Calculated properties

Task: estimate the HSE06-D3(BJ)//r2SCAN+rVV10 result for the reaction SiMe3(NMe2) → SiMe3* + NMe2* (dissociative adsorption) on bare wurtzite ZnO(10-10) (1.34 nm² cell) (remark: r2SCAN+rVV10 missed its lab check on barriers; a structure isn't fully relaxed; charge probably enters the slab's conduction band, so it's sensitive to the k-mesh and method).
Answer: backward reaction barrier 0.45 eV

Q: What does r²SCAN give for a Ge dangling bond (backed by three Si) near the interface of SiO2 on relaxed Si0.75Ge0.25(001) (0.5 Å into the Si0.75Ge0.25 from interface 2, total charge 0, reaction: Ge• + H2 → Ge-H + H) (remark: one path at one site in one model; the end was held apart, and is no minimum; a doubtful saddle; no saddle lies above both ends; the same calculation in HSE06 missed its lab check)?
A: The activation energy for the reverse reaction, E_a,r is 0.00 eV.

Task: estimate the HISS result for an O vacancy near the interface of amorphous HfO2 on amorphous In3GaZn2O8 (6.3 Å into the amorphous In3GaZn2O8 from interface 2, total charge +1, reaction: H in the O vacancy → the vacancy + H on a nearby anion) (remark: one path at one site in one model; may include a change elsewhere in the stack; the products have a lower arrangement; not checked against measurements).
Answer: activation energy for the reverse reaction, E_a,r 1.37 eV and energy of the final state relative to the initial state 0.37 eV

Q: What does HISS give for a Si dangling bond (backed by two N and one O) near the interface of Si4O5N2 on Si(001) (1.9 Å into the amorphous Si4O5N2 from interface 1, total charge 0, reaction: Si• + H2O → Si-OH + H) (remark: one path at one site in one model; an end point may not be fully relaxed; more than one step, with one saddle converged; not checked against measurements)?
A: The activation energy for the reverse reaction, E_a,r is 0.88 eV.

Task: estimate the RPBE result for silicon dangling bond with two N neighbors and one O neighbor, near the interface between Si(001) and Si2N2O (3.4 Å into the amorphous Si2N2O from interface 2, total charge 0, reaction: Si-F + H2O → Si-OH + HF) (remark: one path at one site in one model; the end differs between HSE06 and r2SCAN; no saddle lies above both ends; not checked against measurements).
Answer: activation energy for the reverse reaction, E_a,r 0.00 eV

Q: What does HSE06-D3(BJ)//r2SCAN+rVV10 with a CCSD(T) cluster correction give for the etch step (*O)3Si(CH3) + HF(g) + NH3(g) → (*O)3SiF + CH4(g) + NH3(g) (HF replacing CH3, with NH3 as the proton's relay) on amorphous SiO2 surface bearing 4.1 Si-CH3 groups per square nanometer (at the Si that starts bonded to O at 1.61, O at 1.64, O at 1.66 and C at 1.84 Å, whose 1.84 Å bond breaks, 1.45 nm² cell) (remark: r2SCAN+rVV10 missed its lab check on barriers; a higher saddle may lie on the way; may include the release of crowding strain; one patch of a glass that a learned potential made; one site of one small amorphous model; the saddle covers only a later part of the step; the saddle covers only part of the step)?
A: The reverse barrier from the adsorbed products is 2.89 eV.

Q: What does r²SCAN give for a normal Si–Si bond in the vicinity of the Si0.5Ge0.5(001)/SiO2 interface (Si0.5Ge0.5 at the in-plane lattice constant of Si) (1.6 Å into the Si0.5Ge0.5 from interface 1, total charge +1, reaction: Si-H-Si → Si-Si + H on a nearby anion) (remark: one path at one site in one model; the products have a lower arrangement; not checked against measurements)?
A: The activation energy for the reverse reaction, E_a,r is 0.70 eV and the energy of the final state relative to the initial state is 0.74 eV.

Q: What does r2SCAN+rVV10 give for the reaction O-H* + InMe2(dmp) → O-InMe(dmp)* + CH4 (first ligand exchange; dmp = 3-dimethylaminopropyl) on hydroxylated beta-Ga2O3 (010) surface with 5.8 terminal and 5.8 bridging OH groups per square nanometre (1.37 nm² cell) (remark: this method missed its lab check on barriers; a higher saddle may lie on the way; a lower path may exist; other bonds change too)?
A: The reverse barrier from the adsorbed products is 1.73 eV.

Task: estimate the rev-vdW-DF2//r2SCAN+rVV10 result for the etch step CHF3(g) → CF2 (near the surface, with no covalent bond to it) + F (on 1 Sn) + H (on 1 O) (CHF3 breaking its C-F bond) on clean (110) face of SnO2 in the tetragonal rutile structure (1.29 nm² cell) (remark: not checked against measurements; sensitive to the slab's thickness; the product is barely a minimum).
Answer: ΔE‡_rev 0.00 eV

Q: What does RPBE give for a Ge dangling bond (backed by three O) near the interface of GeO2 on Ge(001) (3.7 Å into the amorphous GeO2 from interface 2, total charge 0, reaction: Ge-H + H′2 → Ge-H′ + HH′) (remark: one path at one site in one model; the products have a lower arrangement; not checked against measurements)?
A: The activation energy for the reverse reaction, E_a,r is 2.78 eV and the energy of the final state relative to the initial state is 0.54 eV.

Q: What does rev-vdW-DF2//r2SCAN+rVV10 give for the reaction O-AlMe2* + O3 → O-AlMe(CH2-OOOH)* (oxidant's insertion; following O-H* + AlMe3 → O-AlMe2* + CH4; the grafted Al is bonded to one O and one OH of the surface) on OH-terminated α-Al2O3(0001) with a bridging-OH coverage of 15.3 per nm² (1.37 nm² cell) (remark: not checked against measurements; a higher saddle may lie on the way; one determinant describes ozone poorly; other bonds change too)?
A: The backward reaction barrier is 2.51 eV.

Task: estimate the r2SCAN+rVV10 result for the reaction Si2H6(g) → SiH3* + SiH3* (dissociative adsorption; the two halves go to facing atoms of two dimer rows) at whichever two nearby dimer atoms give the lowest path (bare Si and bare Si) on clean Si(001)-2×1, calculated in a cell of four dimers (1.18 nm² cell) (remark: this method missed its lab check on barriers; a spin crossing wasn't calculated; a state with two lone dangling bonds may have a lower, spin-polarized form; its electronic state is in doubt).
Answer: backward reaction barrier 2.14 eV

Q: What does rev-vdW-DF2//r2SCAN+rVV10 give for the reaction O-H* + SiH2(NEt2)2 → O-SiH2(NEt2)* + HNEt2 (first ligand exchange) on hydroxylated monoclinic ZrO2(-111), with 4.5 bridging OH per nm² (1.33 nm² cell) (remark: r2SCAN+rVV10 missed its lab check on barriers; a higher saddle may lie on the way; the by-product is still bonded)?
A: The reverse barrier from the adsorbed products is 0.03 eV.

Task: estimate the HSE06-D3(BJ)//r2SCAN+rVV10 result for the reaction SiH2Cl* + H* → SiH2* + HCl(g) (elimination from an adsorbed fragment; the group's Cl leaves with the other site's H) at the two atoms of one dimer (Ge-SiH2Cl and Ge-H) on otherwise H-saturated Si(001)(2×1) (2.36 nm² cell) (remark: not checked against measurements; a lower path may exist; the path's product lies well above the lowest).
Answer: reverse barrier from the adsorbed products 0.29 eV

Q: What does HSE06-D3(BJ)//r2SCAN+rVV10 give for the etch step *Zn + *OH + HF(g) → *Zn-F + H2O(g) (HF turning OH into H2O, with its F going to Zn; once the site has reacted with 1 HF) on bare amorphous InGaZnO4 (1.16 nm² cell) (remark: not checked against measurements; a barrierless path may exist; one patch of a glass that a learned potential made; other bonds change too; the saddle may be that of another motion)?
A: The reverse barrier from the adsorbed products is 1.22 eV and the max_(i<j) (E_j − E_i) along the reaction path, including desorption is 1.67 eV.

Task: estimate the RPBE//r2SCAN+rVV10 result for the reaction MoCl5 → MoCl4* + Cl* (dissociative adsorption) on Ru(0001) surface, no adsorbates or surface termination groups (1.01 nm² cell) (remark: r2SCAN+rVV10 missed its lab check on barriers; its electronic state is in doubt; other bonds change too).
Answer: backward reaction barrier 0.61 eV